Relaxed structures from a DFT study of these cases:
- H2 adsorbed on amorphous Si3N4 with 4.3 NH2 and 4.3 NH per nm², carrying the product of RuCpEt(CO)2 → RuC9H10O2* (with new covalent bonds)
- the reaction Ru(C5H5)Et(CO)2* + H2 → RuHEt(CO)2* + CpH on amorphous Si3N4 with 4.3 NH2 and 4.3 NH per nm², carrying the product of RuCpEt(CO)2 → RuC9H10O2* (with new covalent bonds)
- the reaction Ru(C5H5)Et(CO)2* + H2 → RuH(C5H5)(CO)2* + C2H6 on amorphous Si3N4 with 4.3 NH2 and 4.3 NH per nm², carrying the product of RuCpEt(CO)2 → RuC9H10O2* (with new covalent bonds)

They can include metastable forms and reference structures, such as a clean host or a free molecule. Learned potentials proposed many of the starting structures, and made any amorphous part.

A slab (C9H38N46O2RuSi31), relaxed in r2SCAN+rVV10 with the first 39 atoms held:
127
Lattice="10.7284 0 0 0.5929 10.8538 0 0 0 30" pbc="T T F"
H 2.188 4.547 6
H 5.754 2.33 6.18
H 10.494 4.261 6.169
H 3.997 7.335 6.398
H 6.981 8.052 6.417
H 3.483 2.948 6.589
H 6.258 10.457 6.727
H 5.228 4.859 6.786
Si 1.007 4.577 6.898
H 1.956 8.568 7.009
H 10.335 1.802 7.178
N 3.734 6.919 7.282
Si 5.192 1.868 7.478
N 3.711 2.662 7.536
N 8.811 6.255 7.483
H 2.967 10.382 7.474
N 5.474 0.144 7.553
H 8.732 0.884 7.606
H 11.187 8.916 7.608
N 0.959 6.191 7.706
Si 7.428 7.49 7.714
N 8.138 0.096 7.828
Si 4.791 5.75 7.882
Si 2.231 7.385 7.867
N 10.335 8.554 8.019
N 1.193 3.546 8.275
Si 10.277 6.88 8.401
N 3.258 10.443 8.433
Si 10.619 2.415 8.501
N 6.178 6.616 8.522
Si 6.697 0.455 8.707
N 6.376 2.136 8.839
Si 2.889 3.427 8.774
Si 9.291 9.658 8.783
Si 8.696 4.95 8.914
N 7.897 8.588 8.904
N 9.094 3.269 8.985
N 3.942 4.813 9.137
N 2.371 7.853 9.543
Si 2.237 0.798 9.613
N 0.521 1.112 9.584
Si 3.472 9.265 9.633
Si 7.501 3.03 9.834
N 9.794 5.982 9.789
N 7.27 4.737 9.88
N 3.062 2.262 10.001
N 4.982 8.677 10.004
Si 6.642 8.921 10.024
Si 6.401 6.182 10.202
N 7.123 10.536 10.326
N 9.71 10.445 10.352
Si 3.893 5.101 10.822
N 3.355 10.553 10.818
Si 10.548 0.242 11.002
Si 1.964 7.088 11.12
N 6.968 7.582 11.084
N 4.986 6.284 11.212
N 2.277 5.364 11.294
N 7.811 2.469 11.45
Si 10.022 5.767 11.447
Si 8.416 10.338 11.497
Si 3.649 2.468 11.624
N 4.626 3.81 11.595
Si 4.753 7.944 11.601
N 10.515 4.147 11.805
N 11.102 7.088 11.782
N 0.881 9.698 12.032
N 3.069 8.016 12.101
N 4.771 1.285 12.182
Si 4.403 10.733 12.225
N 10.526 1.411 12.275
Si 9.459 2.794 12.275
N 8.828 8.846 12.301
Si 1.429 4.267 12.41
Si 6.476 1.791 12.528
H 5.088 4.031 12.473
N 8.678 6.023 12.481
Si 7.825 7.488 12.544
Si 10.477 8.514 12.512
N 2.234 2.73 12.607
N 5.29 9.298 12.589
N 7.417 0.411 12.884
Si 2.294 9.347 12.943
H 8.601 5.357 13.241
N 2.439 0.022 13.317
Si 1.311 1.4 13.282
H 5.428 9.112 13.574
H 7.909 10.714 13.725
N 6.216 2.902 13.804
N 9.086 3.225 13.921
N 1.285 4.854 14.024
N 6.992 7.485 14.049
H 7.02 3.375 14.195
H 0.914 5.781 14.191
H 9.855 3.749 14.335
N 10.499 8.335 14.268
O 1.957 8.656 14.429
H 8.837 2.454 14.53
H 5.497 2.698 14.481
H 6.885 6.61 14.541
H 2.059 4.683 14.65
H 7.116 8.235 14.714
H 9.608 8.237 14.733
N 0.838 1.483 14.91
C 0.811 8.476 15.104
H 0.238 2.189 15.297
H 1.448 1.076 15.6
H 10.076 6.354 16.009
H 3.218 10.081 16.569
H 0.809 5.786 16.79
H 3.613 7.438 16.827
O 8.696 9.355 16.788
C 10.685 6.464 16.915
Ru 0.786 8.432 17.047
C 9.805 9.025 16.962
C 2.804 9.46 17.349
C 3.01 8.053 17.477
H 9.53 5.009 18.059
C 9.863 6.054 18.128
H 8.972 6.675 18.237
C 1.951 9.876 18.401
H 1.016 0.029 18.583
C 2.289 7.617 18.622
H 2.225 6.598 18.974
H 10.431 6.15 19.057
C 1.635 8.729 19.199
H 1.013 8.718 20.079

A slab (C9H40N46O2RuSi31), relaxed in r2SCAN+rVV10 with the first 39 atoms held:
129
Lattice="10.7284 0 0 0.5929 10.8538 0 0 0 30" pbc="T T F"
H 2.188 4.547 6
H 5.754 2.33 6.18
H 10.494 4.261 6.169
H 3.997 7.335 6.398
H 6.981 8.052 6.417
H 3.483 2.948 6.589
H 6.258 10.457 6.727
H 5.228 4.859 6.786
Si 1.007 4.577 6.898
H 1.956 8.568 7.009
H 10.335 1.802 7.178
N 3.734 6.919 7.282
Si 5.192 1.868 7.478
N 3.711 2.662 7.536
N 8.811 6.255 7.483
H 2.967 10.382 7.474
N 5.474 0.144 7.553
H 8.732 0.884 7.606
H 11.187 8.916 7.608
N 0.959 6.191 7.706
Si 7.428 7.49 7.714
N 8.138 0.096 7.828
Si 4.791 5.75 7.882
Si 2.231 7.385 7.867
N 10.335 8.554 8.019
N 1.193 3.546 8.275
Si 10.277 6.88 8.401
N 3.258 10.443 8.433
Si 10.619 2.415 8.501
N 6.178 6.616 8.522
Si 6.697 0.455 8.707
N 6.376 2.136 8.839
Si 2.889 3.427 8.774
Si 9.291 9.658 8.783
Si 8.696 4.95 8.914
N 7.897 8.588 8.904
N 9.094 3.269 8.985
N 3.942 4.813 9.137
N 2.371 7.853 9.543
Si 2.232 0.798 9.612
N 0.517 1.112 9.586
Si 3.469 9.265 9.633
Si 7.501 3.03 9.834
N 9.795 5.982 9.788
N 7.269 4.738 9.879
N 3.061 2.26 9.997
N 4.983 8.687 10.019
Si 6.646 8.917 10.025
Si 6.403 6.184 10.205
N 7.123 10.533 10.33
N 9.707 10.443 10.354
Si 3.89 5.104 10.823
N 3.348 10.552 10.817
Si 10.542 0.244 11.005
Si 1.957 7.088 11.12
N 6.974 7.582 11.086
N 4.985 6.287 11.214
N 2.274 5.366 11.292
Si 10.024 5.768 11.448
N 7.811 2.472 11.451
Si 8.417 10.333 11.502
Si 3.648 2.465 11.62
N 4.621 3.81 11.593
Si 4.742 7.944 11.605
N 10.52 4.146 11.801
N 11.098 7.094 11.782
N 0.869 9.704 12.042
N 3.059 8.021 12.098
N 4.776 1.28 12.168
Si 4.406 10.732 12.215
N 10.52 1.414 12.278
Si 9.459 2.801 12.273
N 8.826 8.847 12.32
Si 1.434 4.266 12.415
Si 6.476 1.792 12.524
H 5.076 4.033 12.474
N 8.679 6.017 12.477
Si 10.474 8.514 12.535
N 2.234 2.722 12.602
Si 7.826 7.482 12.553
N 5.278 9.283 12.628
N 7.418 0.414 12.886
Si 2.29 9.363 12.935
H 8.604 5.344 13.233
N 2.451 0.028 13.309
Si 1.312 1.398 13.279
H 5.184 9.108 13.625
H 7.861 10.692 13.703
N 6.208 2.895 13.803
N 9.084 3.25 13.914
N 1.314 4.838 14.028
N 7.106 7.437 14.106
H 6.972 3.434 14.182
H 1.029 5.784 14.246
N 10.533 8.278 14.287
H 9.899 3.68 14.353
O 1.98 8.703 14.433
H 8.721 2.519 14.514
H 5.457 2.732 14.456
H 6.709 6.587 14.477
H 6.713 8.238 14.567
H 2.034 4.552 14.675
H 9.682 7.974 14.742
N 0.864 1.531 14.911
C 0.917 8.19 15.054
H 10.666 1.766 15.216
H 1.337 0.937 15.574
H 9.582 5.675 15.7
O 3.948 7.118 16.417
H 10.485 10.394 16.359
C 2.804 7.235 16.598
C 9.974 5.972 16.663
Ru 1.009 7.422 16.83
H 2.183 9.865 16.88
H 0.799 4.423 17.057
H 8.743 7.773 17.18
C 11.003 5.309 17.38
C 9.54 7.091 17.435
C 10.865 10.33 17.383
C 1.367 9.438 17.472
H 10.49 0.501 17.717
H 10.047 9.963 18.008
H 1.723 9.386 18.505
C 0.473 6.011 18.611
C 10.309 7.105 18.634
H 1.184 5.754 19.38
H 10.235 7.84 19.421
H 3.229 7.585 19.49
H 3.6 7.603 20.134

A slab (C9H40N46O2RuSi31), relaxed in r2SCAN+rVV10 with the first 39 atoms held:
129
Lattice="10.7284 0 0 0.5929 10.8538 0 0 0 30" pbc="T T F"
H 2.188 4.547 6
H 5.754 2.33 6.18
H 10.494 4.261 6.169
H 3.997 7.335 6.398
H 6.981 8.052 6.417
H 3.483 2.948 6.589
H 6.258 10.457 6.727
H 5.228 4.859 6.786
Si 1.007 4.577 6.898
H 1.956 8.568 7.009
H 10.335 1.802 7.178
N 3.734 6.919 7.282
Si 5.192 1.868 7.478
N 3.711 2.662 7.536
N 8.811 6.255 7.483
H 2.967 10.382 7.474
N 5.474 0.144 7.553
H 8.732 0.884 7.606
H 11.187 8.916 7.608
N 0.959 6.191 7.706
Si 7.428 7.49 7.714
N 8.138 0.096 7.828
Si 4.791 5.75 7.882
Si 2.231 7.385 7.867
N 10.335 8.554 8.019
N 1.193 3.546 8.275
Si 10.277 6.88 8.401
N 3.258 10.443 8.433
Si 10.619 2.415 8.501
N 6.178 6.616 8.522
Si 6.697 0.455 8.707
N 6.376 2.136 8.839
Si 2.889 3.427 8.774
Si 9.291 9.658 8.783
Si 8.696 4.95 8.914
N 7.897 8.588 8.904
N 9.094 3.269 8.985
N 3.942 4.813 9.137
N 2.371 7.853 9.543
Si 2.23 0.797 9.614
N 0.515 1.111 9.591
Si 3.474 9.264 9.63
Si 7.501 3.031 9.833
N 9.796 5.977 9.787
N 7.268 4.737 9.878
N 3.058 2.26 9.999
N 4.982 8.679 10.021
Si 6.645 8.914 10.028
Si 6.403 6.184 10.203
N 7.125 10.531 10.329
N 9.71 10.432 10.359
Si 3.894 5.109 10.822
N 3.347 10.547 10.815
Si 10.542 0.239 11.012
Si 1.962 7.092 11.12
N 6.993 7.573 11.074
N 4.986 6.294 11.216
N 2.278 5.372 11.285
N 7.812 2.472 11.449
Si 10.026 5.756 11.445
Si 8.415 10.328 11.506
Si 3.652 2.472 11.618
N 4.628 3.815 11.589
Si 4.733 7.948 11.616
N 10.529 4.138 11.803
N 11.1 7.084 11.77
N 3.051 8.021 12.125
N 0.865 9.699 12.06
N 4.776 1.285 12.164
Si 4.405 10.737 12.212
N 10.519 1.408 12.288
Si 9.458 2.801 12.277
N 8.826 8.843 12.333
Si 1.446 4.282 12.417
Si 6.476 1.793 12.521
H 5.078 4.036 12.473
N 8.686 6.012 12.484
Si 7.825 7.472 12.544
Si 10.475 8.494 12.52
N 2.244 2.738 12.607
N 5.287 9.295 12.603
N 7.415 0.412 12.883
Si 2.288 9.374 12.958
H 8.632 5.347 13.248
N 2.448 0.046 13.3
Si 1.315 1.421 13.276
H 5.328 9.121 13.6
H 7.898 10.718 13.725
N 6.204 2.894 13.802
N 9.065 3.244 13.915
N 1.365 4.925 14.003
N 6.983 7.433 14.039
H 6.978 3.417 14.185
H 1.213 5.905 14.189
N 10.529 8.24 14.277
H 9.893 3.628 14.369
H 8.708 2.492 14.495
H 5.469 2.705 14.465
H 6.88 6.564 14.539
O 1.945 8.779 14.486
H 1.883 4.469 14.737
H 9.645 8.098 14.75
H 6.944 8.219 14.667
N 0.838 1.682 14.887
H 10.606 1.515 15.139
C 0.813 8.469 15.123
H 9.845 10.679 15.282
H 1.439 1.301 15.607
H 7.879 0.262 16.31
H 10.474 5.497 16.294
C 9.492 10.703 16.319
H 8.835 8.656 16.458
H 2.408 5.855 16.647
H 9.526 0.557 16.868
C 9.55 9.326 16.965
C 10.94 6.016 17.118
Ru 0.685 8.276 17.066
C 1.674 9.792 17.239
C 1.624 6.206 17.3
O 2.35 10.736 17.347
H 9.19 9.403 17.996
C 10.283 6.604 18.224
H 9.214 6.653 18.366
C 1.808 6.914 18.514
H 2.757 7.21 18.933
C 0.527 7.161 19.095
H 10.827 10.525 19.53
H 11.064 7.664 20.029
H 10.039 0.161 20.055

A slab (C9H38N46O2RuSi31), relaxed in r2SCAN+rVV10 with the first 39 atoms held:
127
Lattice="10.7284 0 0 0.5929 10.8538 0 0 0 30" pbc="T T F"
H 2.188 4.547 6
H 5.754 2.33 6.18
H 10.494 4.261 6.169
H 3.997 7.335 6.398
H 6.981 8.052 6.417
H 3.483 2.948 6.589
H 6.258 10.457 6.727
H 5.228 4.859 6.786
Si 1.007 4.577 6.898
H 1.956 8.568 7.009
H 10.335 1.802 7.178
N 3.734 6.919 7.282
Si 5.192 1.868 7.478
N 3.711 2.662 7.536
N 8.811 6.255 7.483
H 2.967 10.382 7.474
N 5.474 0.144 7.553
H 8.732 0.884 7.606
H 11.187 8.916 7.608
N 0.959 6.191 7.706
Si 7.428 7.49 7.714
N 8.138 0.096 7.828
Si 4.791 5.75 7.882
Si 2.231 7.385 7.867
N 10.335 8.554 8.019
N 1.193 3.546 8.275
Si 10.277 6.88 8.401
N 3.258 10.443 8.433
Si 10.619 2.415 8.501
N 6.178 6.616 8.522
Si 6.697 0.455 8.707
N 6.376 2.136 8.839
Si 2.889 3.427 8.774
Si 9.291 9.658 8.783
Si 8.696 4.95 8.914
N 7.897 8.588 8.904
N 9.094 3.269 8.985
N 3.942 4.813 9.137
N 2.371 7.853 9.543
Si 2.237 0.798 9.614
N 0.522 1.113 9.584
Si 3.473 9.264 9.632
Si 7.501 3.03 9.834
N 9.793 5.985 9.79
N 7.27 4.737 9.879
N 3.06 2.263 10.003
N 4.983 8.676 10.001
Si 6.643 8.921 10.022
Si 6.4 6.181 10.202
N 7.122 10.537 10.326
N 9.708 10.451 10.35
Si 3.891 5.1 10.823
N 3.359 10.552 10.817
Si 10.546 0.246 10.999
Si 1.966 7.086 11.12
N 6.961 7.584 11.087
N 4.986 6.281 11.21
N 2.276 5.363 11.295
Si 10.023 5.767 11.447
N 7.809 2.471 11.451
Si 8.415 10.341 11.496
Si 3.644 2.468 11.629
N 4.621 3.81 11.598
Si 4.761 7.942 11.598
N 10.516 4.146 11.8
N 11.106 7.086 11.787
N 0.884 9.698 12.02
N 3.075 8.014 12.096
N 4.771 1.286 12.181
Si 4.408 10.734 12.222
N 10.521 1.41 12.276
Si 9.458 2.797 12.274
N 8.831 8.847 12.291
Si 1.428 4.27 12.417
Si 6.474 1.793 12.528
H 5.08 4.033 12.477
N 8.679 6.025 12.48
Si 7.827 7.49 12.543
Si 10.48 8.516 12.505
N 2.229 2.73 12.614
N 5.293 9.297 12.589
N 7.415 0.411 12.885
Si 2.301 9.349 12.926
H 8.608 5.357 13.24
N 2.443 0.022 13.312
Si 1.313 1.397 13.287
H 5.414 9.112 13.577
H 7.9 10.713 13.724
N 6.21 2.899 13.806
N 9.084 3.244 13.915
N 1.285 4.86 14.026
N 7.001 7.491 14.052
H 6.993 3.41 14.188
H 0.97 5.804 14.206
H 9.865 3.735 14.347
N 10.497 8.367 14.266
O 1.957 8.665 14.414
H 8.758 2.503 14.525
H 5.481 2.708 14.475
H 6.921 6.623 14.561
H 1.992 4.589 14.694
H 7.1 8.259 14.7
H 9.602 8.313 14.731
N 0.888 1.528 14.931
C 0.805 8.562 15.096
H 10.745 1.933 15.225
H 1.142 0.751 15.523
H 10.071 6.539 16.134
H 3.258 10.263 16.476
O 8.691 9.608 16.676
H 3.585 7.636 16.936
C 9.796 9.283 16.888
H 0.796 6.032 16.971
C 10.669 6.713 17.037
Ru 0.772 8.687 17.035
C 2.808 9.706 17.285
C 2.984 8.31 17.525
H 9.504 5.344 18.268
C 9.832 6.391 18.266
H 8.936 7.015 18.316
C 1.946 10.218 18.287
H 1.034 0.391 18.387
C 2.238 7.978 18.69
H 2.152 6.992 19.119
H 10.385 6.558 19.193
C 1.597 9.143 19.166
H 0.961 9.212 20.034

A slab (C9H38N46O2RuSi31), relaxed in r2SCAN+rVV10 with the first 39 atoms held:
127
Lattice="10.7284 0 0 0.5929 10.8538 0 0 0 30" pbc="T T F"
H 2.188 4.547 6
H 5.754 2.33 6.18
H 10.494 4.261 6.169
H 3.997 7.335 6.398
H 6.981 8.052 6.417
H 3.483 2.948 6.589
H 6.258 10.457 6.727
H 5.228 4.859 6.786
Si 1.007 4.577 6.898
H 1.956 8.568 7.009
H 10.335 1.802 7.178
N 3.734 6.919 7.282
Si 5.192 1.868 7.478
N 3.711 2.662 7.536
N 8.811 6.255 7.483
H 2.967 10.382 7.474
N 5.474 0.144 7.553
H 8.732 0.884 7.606
H 11.187 8.916 7.608
N 0.959 6.191 7.706
Si 7.428 7.49 7.714
N 8.138 0.096 7.828
Si 4.791 5.75 7.882
Si 2.231 7.385 7.867
N 10.335 8.554 8.019
N 1.193 3.546 8.275
Si 10.277 6.88 8.401
N 3.258 10.443 8.433
Si 10.619 2.415 8.501
N 6.178 6.616 8.522
Si 6.697 0.455 8.707
N 6.376 2.136 8.839
Si 2.889 3.427 8.774
Si 9.291 9.658 8.783
Si 8.696 4.95 8.914
N 7.897 8.588 8.904
N 9.094 3.269 8.985
N 3.942 4.813 9.137
N 2.371 7.853 9.543
Si 2.231 0.798 9.612
N 0.517 1.113 9.587
Si 3.469 9.265 9.634
Si 7.502 3.029 9.836
N 9.792 5.982 9.786
N 7.27 4.738 9.883
N 3.064 2.258 9.995
N 4.982 8.69 10.026
Si 6.645 8.918 10.025
Si 6.401 6.185 10.205
N 7.127 10.532 10.33
N 9.712 10.437 10.356
Si 3.894 5.103 10.822
N 3.34 10.55 10.821
Si 10.546 0.242 11.01
Si 1.962 7.088 11.12
N 6.973 7.584 11.085
N 4.982 6.291 11.209
N 2.28 5.366 11.295
N 7.815 2.464 11.448
Si 10.02 5.766 11.444
Si 8.42 10.33 11.503
Si 3.658 2.468 11.613
N 4.635 3.81 11.586
Si 4.744 7.945 11.614
N 10.513 4.144 11.792
N 11.098 7.09 11.765
N 3.056 8.02 12.111
N 0.864 9.7 12.054
N 4.776 1.279 12.167
Si 4.402 10.735 12.219
N 10.531 1.413 12.282
Si 9.461 2.796 12.28
N 8.828 8.842 12.325
Si 1.426 4.264 12.402
Si 6.48 1.788 12.526
H 5.092 4.031 12.467
N 8.691 6.028 12.493
Si 10.475 8.499 12.528
N 2.244 2.735 12.592
Si 7.817 7.48 12.553
N 5.277 9.289 12.63
N 7.422 0.409 12.887
Si 2.288 9.367 12.941
H 8.577 5.329 13.22
N 2.441 0.036 13.313
Si 1.32 1.417 13.28
H 5.212 9.107 13.627
H 7.872 10.692 13.707
N 6.209 2.892 13.802
N 9.074 3.231 13.915
N 1.262 4.819 14.017
N 6.986 7.4 14.046
H 7.002 3.376 14.202
H 0.831 5.713 14.211
H 9.806 3.791 14.347
N 10.553 8.224 14.28
H 8.834 2.467 14.535
H 5.462 2.718 14.456
O 1.977 8.74 14.461
H 7.014 6.554 14.594
H 6.73 8.187 14.615
H 2.035 4.677 14.653
H 9.703 7.954 14.759
N 0.862 1.54 14.92
C 0.898 8.285 15.088
H 0.405 2.371 15.263
H 1.568 1.231 15.573
H 2.695 6.311 15.634
H 3.978 8.453 15.941
H 4.905 7.009 16.372
O 9.916 5.531 16.488
C 2.756 6.785 16.615
C 4.033 7.619 16.647
C 10.635 6.429 16.701
H 10.956 10.79 16.862
Ru 0.95 7.89 17
H 2.819 5.983 17.358
H 2.772 10.216 17.522
H 4.237 8.039 17.634
C 11.267 10.068 17.602
C 1.889 9.754 17.934
H 9.336 9.258 18.369
C 10.414 9.255 18.388
C 1.858 8.737 18.938
C 0.509 8.432 19.219
H 2.715 8.278 19.405
H 10.887 7.701 19.932

A slab (C9H38N46O2RuSi31), relaxed in r2SCAN+rVV10 with the first 39 atoms held:
127
Lattice="10.7284 0 0 0.5929 10.8538 0 0 0 30" pbc="T T F"
H 2.188 4.547 6
H 5.754 2.33 6.18
H 10.494 4.261 6.169
H 3.997 7.335 6.398
H 6.981 8.052 6.417
H 3.483 2.948 6.589
H 6.258 10.457 6.727
H 5.228 4.859 6.786
Si 1.007 4.577 6.898
H 1.956 8.568 7.009
H 10.335 1.802 7.178
N 3.734 6.919 7.282
Si 5.192 1.868 7.478
N 3.711 2.662 7.536
N 8.811 6.255 7.483
H 2.967 10.382 7.474
N 5.474 0.144 7.553
H 8.732 0.884 7.606
H 11.187 8.916 7.608
N 0.959 6.191 7.706
Si 7.428 7.49 7.714
N 8.138 0.096 7.828
Si 4.791 5.75 7.882
Si 2.231 7.385 7.867
N 10.335 8.554 8.019
N 1.193 3.546 8.275
Si 10.277 6.88 8.401
N 3.258 10.443 8.433
Si 10.619 2.415 8.501
N 6.178 6.616 8.522
Si 6.697 0.455 8.707
N 6.376 2.136 8.839
Si 2.889 3.427 8.774
Si 9.291 9.658 8.783
Si 8.696 4.95 8.914
N 7.897 8.588 8.904
N 9.094 3.269 8.985
N 3.942 4.813 9.137
N 2.371 7.853 9.543
Si 2.232 0.798 9.612
N 0.517 1.112 9.586
Si 3.469 9.265 9.633
Si 7.501 3.03 9.834
N 9.795 5.981 9.788
N 7.269 4.738 9.879
N 3.061 2.26 9.997
N 4.983 8.687 10.019
Si 6.646 8.917 10.025
Si 6.403 6.184 10.205
N 7.123 10.533 10.33
N 9.707 10.442 10.354
Si 3.89 5.104 10.823
N 3.348 10.552 10.817
Si 10.542 0.244 11.005
Si 1.957 7.089 11.12
N 6.975 7.582 11.085
N 4.986 6.287 11.214
N 2.275 5.367 11.292
Si 10.024 5.768 11.448
N 7.811 2.472 11.451
Si 8.417 10.333 11.502
Si 3.648 2.465 11.62
N 4.621 3.81 11.593
Si 4.742 7.944 11.604
N 10.52 4.146 11.801
N 11.098 7.094 11.782
N 0.869 9.704 12.043
N 3.059 8.021 12.098
N 4.776 1.28 12.167
Si 4.407 10.732 12.215
N 10.52 1.414 12.278
Si 9.459 2.801 12.273
N 8.826 8.847 12.322
Si 1.434 4.266 12.415
Si 6.477 1.792 12.524
H 5.077 4.032 12.474
N 8.678 6.017 12.477
Si 10.474 8.514 12.537
N 2.234 2.722 12.602
Si 7.825 7.482 12.553
N 5.278 9.283 12.628
N 7.418 0.414 12.886
Si 2.291 9.363 12.935
H 8.605 5.345 13.233
N 2.451 0.029 13.309
Si 1.313 1.398 13.279
H 5.188 9.108 13.624
H 7.861 10.692 13.702
N 6.208 2.895 13.803
N 9.085 3.249 13.915
N 1.314 4.836 14.028
N 7.104 7.436 14.105
H 6.974 3.432 14.182
H 1.028 5.781 14.249
N 10.535 8.277 14.289
H 9.898 3.683 14.352
O 1.981 8.705 14.433
H 8.725 2.517 14.516
H 5.458 2.732 14.456
H 6.694 6.589 14.47
H 6.72 8.239 14.57
H 2.037 4.551 14.674
H 9.685 7.966 14.743
N 0.867 1.531 14.912
C 0.92 8.185 15.053
H 10.672 1.78 15.217
H 1.332 0.929 15.573
H 9.572 5.675 15.715
O 3.956 7.087 16.38
H 10.526 10.393 16.401
C 2.815 7.21 16.574
C 9.976 5.969 16.674
Ru 1.023 7.407 16.824
H 2.226 9.835 16.874
H 0.796 4.412 17.052
H 8.762 7.779 17.203
C 11.008 5.301 17.381
C 10.924 10.319 17.418
C 9.556 7.091 17.45
C 1.417 9.411 17.478
H 10.567 0.486 17.753
H 10.113 9.958 18.055
H 1.79 9.345 18.504
C 0.494 6 18.611
C 10.336 7.099 18.642
H 1.21 5.739 19.373
H 10.274 7.834 19.43

A slab (C7H34N46O2RuSi31), relaxed in r2SCAN+rVV10 with the first 39 atoms held:
121
Lattice="10.7284 0 0 0.5929 10.8538 0 0 0 30" pbc="T T F"
H 2.188 4.547 6
H 5.754 2.33 6.18
H 10.494 4.261 6.169
H 3.997 7.335 6.398
H 6.981 8.052 6.417
H 3.483 2.948 6.589
H 6.258 10.457 6.727
H 5.228 4.859 6.786
Si 1.007 4.577 6.898
H 1.956 8.568 7.009
H 10.335 1.802 7.178
N 3.734 6.919 7.282
Si 5.192 1.868 7.478
N 3.711 2.662 7.536
N 8.811 6.255 7.483
H 2.967 10.382 7.474
N 5.474 0.144 7.553
H 8.732 0.884 7.606
H 11.187 8.916 7.608
N 0.959 6.191 7.706
Si 7.428 7.49 7.714
N 8.138 0.096 7.828
Si 4.791 5.75 7.882
Si 2.231 7.385 7.867
N 10.335 8.554 8.019
N 1.193 3.546 8.275
Si 10.277 6.88 8.401
N 3.258 10.443 8.433
Si 10.619 2.415 8.501
N 6.178 6.616 8.522
Si 6.697 0.455 8.707
N 6.376 2.136 8.839
Si 2.889 3.427 8.774
Si 9.291 9.658 8.783
Si 8.696 4.95 8.914
N 7.897 8.588 8.904
N 9.094 3.269 8.985
N 3.942 4.813 9.137
N 2.371 7.853 9.543
Si 2.232 0.799 9.612
N 0.517 1.114 9.588
Si 3.467 9.267 9.636
Si 7.502 3.029 9.837
N 9.793 5.98 9.788
N 7.27 4.738 9.883
N 3.066 2.258 9.994
N 4.979 8.69 10.023
Si 6.642 8.919 10.023
Si 6.399 6.182 10.203
N 7.125 10.533 10.327
N 9.714 10.438 10.356
Si 3.892 5.101 10.821
N 3.338 10.554 10.822
Si 10.549 0.241 11.012
Si 1.961 7.087 11.119
N 6.968 7.582 11.08
N 4.981 6.288 11.209
N 2.275 5.364 11.283
Si 10.022 5.765 11.447
N 7.813 2.463 11.451
Si 8.418 10.334 11.499
Si 3.655 2.465 11.614
N 4.63 3.809 11.59
Si 4.743 7.943 11.612
N 10.516 4.146 11.806
N 11.098 7.09 11.769
N 3.056 8.016 12.113
N 0.867 9.698 12.058
N 4.769 1.275 12.173
Si 4.392 10.73 12.225
N 10.528 1.41 12.285
Si 9.461 2.794 12.287
N 8.821 8.843 12.312
Si 1.435 4.264 12.402
Si 6.475 1.786 12.528
H 5.087 4.03 12.471
N 8.688 6.028 12.491
Si 7.815 7.481 12.543
Si 10.468 8.504 12.516
N 2.24 2.727 12.59
N 5.277 9.289 12.624
N 7.419 0.408 12.887
Si 2.28 9.346 12.964
H 8.569 5.326 13.214
N 2.432 0.019 13.325
Si 1.316 1.411 13.286
H 5.238 9.104 13.62
H 7.871 10.687 13.705
N 6.205 2.889 13.806
N 9.073 3.23 13.921
N 1.322 4.848 14.01
N 6.965 7.415 14.034
H 7.002 3.367 14.205
H 0.922 5.754 14.213
N 10.523 8.246 14.269
H 9.797 3.793 14.363
H 8.827 2.47 14.544
H 5.468 2.7 14.467
O 1.964 8.678 14.477
H 2.081 4.655 14.647
H 7.042 6.587 14.604
H 6.814 8.228 14.607
H 9.658 8.03 14.749
N 0.866 1.547 14.922
C 0.843 8.267 15.091
H 0.398 2.363 15.285
H 1.543 1.192 15.581
H 8.68 0.064 16.071
O 10.131 4.974 16.604
C 10.817 5.914 16.745
H 8.253 8.526 16.671
C 9.642 10.218 16.809
Ru 0.956 7.436 17.004
C 9.141 8.982 17.092
H 0.156 0.425 17.544
C 10.85 10.399 17.577
C 10.031 8.312 18.04
C 11.046 9.295 18.38
H 1.34 6.785 18.47
H 9.653 7.594 18.758
H 1.04 9.193 19.177
